At the PBE0@PBE level, the (11-20) surface of AlGaN2 in P3m1 (7.9 Å film) shows an electron affinity χ of 2.81 eV.
At the PBEsol level, the (11-20) surface plane of B₂NP in R3m, No. 160 (slab thickness = 7.3 Å) shows an electron affinity χ of 4.92 eV.
According to PBEsol, the (11-20) surface plane of CdZnO₂ in P3m1, No. 156 (slab thickness = 8.4 Å) has an electron affinity χ of 5.03 eV.
According to PBEsol, the (11-20) surface plane of SnGe₃ in R3m, No. 160 (6.3-Å-thick slab passivated with hydrogen) has an electron affinity χ of 3.61 eV.
According to PBE, a sheet of Cr2Br5Cl (remark: doubtful) has an electron affinity χ of 4.56 eV.
According to HSEsol, a 2D sheet of InS in P-6m2, No. 187 (3 monolayers) has an electron affinity χ of 4.57 eV.
At the LDA level, the (11-20) surface plane of CuGaS₂ in P3m1, No. 156 (slab thickness = 5.6 Å) shows an electron affinity χ of 4.68 eV.
According to r²SCAN, the (11-20) surface plane of Al₂PAs in R3m, No. 160 (slab thickness = 11.8 Å) has an electron affinity χ of 4.39 eV.
At the HSE06 level, the (11-20) surface plane of InScO₃ in R3c, No. 161 (slab thickness = 8.2 Å) shows an electron affinity χ of 4.19 eV.
At the r²SCAN level, a 2D sheet of AlCl₃ shows an electron affinity χ of 2.11 eV.
At the LDA level, the (11-20) surface plane of Na₃LiS₄ in P-6m2, No. 187 (slab thickness = 10.8 Å) shows an electron affinity χ of 3.22 eV.
At the HSE06 level, the (100) surface of alpha-CdSO4 in Pmn21 (6.6 Å film) shows an electron affinity χ of 4.18 eV.
According to PBEsol, the (11-20) surface plane of Zn₂SSe in P3m1, No. 156 (slab thickness = 3.9 Å) has an electron affinity χ of 3.19 eV.
At the PBEsol level, the point defect V_Se⁰ in a sheet of Al₂SeS (calculated in a cell of 36 atoms) (remark: doubtful) shows an electron affinity χ of 4.37 eV.
According to PBE0@PBE, a sheet of Hf2S3Se in Cm (2 layers) has an electron affinity χ of 4.44 eV.
At the LDA level, a sheet of BN in P-6m2 (4 layers) (remark: doubtful) shows an electron affinity χ of 1.99 eV. Experimentally, BN (cubic, F-43m) has an electron affinity of -0.3 eV.